## Y3Ru2Au (space group P4/mmm), Li substituting for Au, 1 in 4
DFT (PBEsol) results
near-Fermi-level density of states (DOS, window half-width ≈ 0.4 eV): 0.525 states/eV per atom